- LaLuTa2O8 (space group C2): DFT-PBEsol formation energy -3.25 eV per atom
- Sr2BiNbO6 (space group I4/m): DFT-PBEsol computed direct gap E_g,dir 2.114 eV